compound, case, method, remark, "E_a of the reverse step, with the products adsorbed apart as the reference [eV]"
the reaction CH3CH2OH* → CH3CHOH* + H* on Mo(110) precovered with 8.9 Cl per nm², 1.12 nm² cell, r²SCAN+rVV10//rev-vdW-DF2, "the same calculation in rev-vdW-DF2 missed its lab check on clean surfaces' barriers; the layer rearranges into a higher form than its reference, and a lower one may exist; an adsorbed state may be short-lived; only an estimate, as no saddle converged", 0.33